non-crystalline InGaZnO₄ formed by cooling at 270 kelvin per picosecond, In atom (with a share of the trapped electrons; neighbours O at 2.16, 2.18, 2.18 and 2.25 Å; nearest metal In at 2.89 Å; 2.48 Å from the defect) at an O vacancy holding one H (charge -1; as H on metal; the missing O was bonded to 1 In and 2 Ga; nearest metals Ga at 1.7 Å, Ga at 1.8 Å, In at 2.5 Å, Ga at 3.4 Å and Zn at 3.4 Å); HSE06 ΔSCF on r²SCAN geometries (remark: not checked against measurements; a learned potential made the glass; metals trap two of the electrons, and in HSE06 such forms are almost never as stable as charge +1; includes a lasting rearrangement of the glass; without the cell's charged background, about 0.2 eV higher per unit of positive charge); ΔBE(In 3d) relative to the In mean in the defect-free film 0.28 eV
bixbyite In2O3 in Ia-3, C on O's site next to F on O's site, charge -1, atom: In with 1 C at 2.12 Å, 4 O at 2.12 to 2.32 Å and 1 F at 2.66 Å, 2.1 Å from the defect; r²SCAN ΔSCF (remark: such values missed their lab check, which had only other elements); In 3d binding energy shift with respect to the corresponding site in the pristine bulk -0.88 eV; In 3d core-level binding energy shift relative to the average over In sites in the perfect crystal -0.87 eV; In 3d BE shift due to initial-state effects, relative to the same lattice site in the pristine bulk -0.57 eV; final-state relaxation contribution to the In 3d BE shift from the perfect-lattice value at the same site -0.31 eV
amorphous InGaO_x (In/Ga = 3/1), In atom (with a share of the trapped electrons; neighbours O at 2.10, 2.24, 2.28, 2.31 and 2.35 Å; nearest metal Ga at 2.83 Å; 1.9 Å from the defect) at an O vacancy (charge 0; the missing O was bonded to 2 In and 2 Ga; nearest metals Ga at 1.8 Å, In at 1.9 Å, Ga at 2.2 Å, In at 2.7 Å and Ga at 3.3 Å); r²SCAN ΔSCF (remark: not checked against measurements; a learned potential made the glass; it may ionize in a larger cell); ΔBE(In 3d) relative to the In mean in the defect-free film -0.43 eV
amorphous In-Ga-Zn oxide (In:Ga:Zn = 2:1:1), In atom (with a share of the trapped electrons; neighbours O at 2.09, 2.20, 2.21 and 2.30 Å; nearest metal In at 2.90 Å; 2.8 Å from the defect) at an O vacancy holding one H (charge -1; as H on metal; the missing O was bonded to 3 In and 1 Zn; nearest metals Zn at 1.9 Å, In at 2.2 Å, In at 2.2 Å, In at 2.8 Å and Zn at 3.5 Å); HSE06 ΔSCF on r²SCAN geometries (remark: not checked against measurements; a learned potential made the glass; it may ionize in a larger cell; metals trap two of the electrons, and in HSE06 such forms are almost never as stable as charge +1; without the cell's charged background, about 0.2 eV higher per unit of positive charge); ΔBE(In 3d) relative to the In mean in the defect-free film -0.17 eV